First-principles data

Compound & System & Method & Remark & ΔE$_{vac}$ (adsorbate-covered minus adsorbate-free surface) [eV] \\
\hline
(101)-oriented α-cristobalite SiO$_{2}$ with a single-silanol surface concentration of 4.9 × 10¹⁴ cm⁻² & adsorbed product of the step O-SiMe2(NMe2)* + O3 → O-SiMe(NMe2)(CH2-OOOH)* (earlier: SiMe2(NMe2)2 binds at O-H and loses NMe2 as HNMe2), coverage 0.61 per nm² & r2SCAN on r2SCAN+rVV10 geometries & the product may have lower forms & -0.53 \\